{"compound": "Mn₂Ga₉", "space_group": "P2₁/c", "method": "r2SCAN", "ρ [g cm⁻³]": 6.58, "energy relative to the most stable decomposition products [meV per atom]": 103, "atomization energy per atom [eV/atom]": 2.93, "D(E_F) [per eV per atom]": 0.32}
{"compound": "Na₃IrAu₂Sn₃ (20-21) surface", "space_group": "P-62m", "method": "r2SCAN", "surface energy [J/m^2]": 0.67}
{"compound": "Al₄GeSe₃", "space_group": "P-3m1", "method": "r2SCAN", "formation energy per atom [eV/atom]": -0.55}
{"compound": "Hf₆Pd₁₆Si₇", "space_group": "Fm-3m", "method": "LDA", "formation energy per atom [eV/atom]": -0.87}
{"compound": "Hf2Ge3Si", "space_group": "Amm2", "system": "(102) surface", "method": "r2SCAN", "remark": "on the Si side of (102), next to Hf and Si", "H₂ dissociation barrier starting from the gas-phase molecule at the r2SCAN level [eV]": 0.32, "dissociation barrier of adsorbed H₂ (r2SCAN) [eV]": 0.40, "r2SCAN TS energy for H₂ dissociation relative to the gas-phase molecule and clean surface [eV]": 0.32}
{"compound": "LiCuAlBS₄", "space_group": "Pc", "method": "r2SCAN", "ρ [g cm⁻³]": 2.93, "energy relative to the most stable decomposition products [meV per atom]": 27, "atomization energy per atom [eV/atom]": 4.31}
{"compound": "Hf₂V₂C₃As", "space_group": "P6₃/mmc", "method": "PBEsol", "formation energy per atom [eV/atom]": -0.76}
{"compound": "Rh₅Bi₈", "space_group": "C2/m", "method": "r2SCAN+rVV10", "ρ [g cm⁻³]": 11.66, "energy relative to the most stable decomposition products [meV per atom]": 42, "atomization energy per atom [eV/atom]": 3.99, "D(E_F) [per eV per atom]": 0.40}
{"compound": "La4Cu3WO12", "space_group": "P21/c", "method": "r2SCAN+U", "magnetization M [μB/atom]": 0.00}
{"compound": "SrFe₇Sc₁₅InS₃₂", "space_group": "Cm", "method": "HSE06", "average volume per atom [Å³ per atom]": 21.5}
{"compound": "CoSn₄", "space_group": "Ccce", "method": "r2SCAN", "remark": "the magnetic order is undecided", "magnetization M [μB/atom]": 0.00}
{"compound": "gallium vanadate (GaVO₄)", "space_group": "I-4", "method": "derived from HSE06, and from the study of self-trapping (r2SCAN, with the carrier's self-interaction removed), with any spin-orbit correction", "theoretical energy gap, corrected for any spin-orbit coupling, minus the depth of the self-trapped hole (STH) state measured from the VBM [eV]": 3.32}
{"compound": "InGaSb₂ (010) surface", "space_group": "Pmc2₁", "method": "r2SCAN+rVV10", "surface energy [J/m^2]": 0.52}
{"compound": "Ba₄Hf₂C₂O₇", "space_group": "P4/mmm", "method": "r2SCAN", "average volume per atom [Å³ per atom]": 17.4}
{"compound": "HgZnSeS", "space_group": "R3m", "method": "HSE06", "theoretical smallest direct band-gap energy E_g,dir [eV]": 1.23}
{"compound": "CuMg2AlS4", "space_group": "Pmn21", "system": "Ni on Cu's site", "method": "r2SCAN, against HSE06's band edges", "donor depth below E_c [eV]": 2.26, "acceptor ionization energy [eV]": 3.02, "deepest defect level measured from the nearest band edge [eV]": 1.30, "acceptor PL peak energy [eV]": 1.96, "classical capture barrier height in the configuration coordinate diagram [eV]": 3.21}